Within HSE06 on r²SCAN geometries, an In atom (neighbours O at 2.04, 2.09, 2.12 and 2.20 Å; nearest metal Ga at 3.26 Å; 2.16 Å from the defect) with the most spin in its sphere at an O vacancy (charge +1; the missing O was bonded to 2 In and 2 Zn; nearest metals Zn at 1.9 Å, In at 2.2 Å, In at 2.3 Å, Zn at 2.5 Å and Zn at 3.2 Å) in InGaZnO4 (amorphous, quench rate = 270 K/ps) (remark: a learned potential made the glass; this form is never the stable one in HSE06) is found to have a site-projected s spin magnetisation (PAW sphere) of 0.059 electrons, a spin-up minus spin-down p occupancy of the atom's PAW sphere of 0.030 electrons and a d-orbital spin population in the atom's PAW sphere of 0.008 electrons.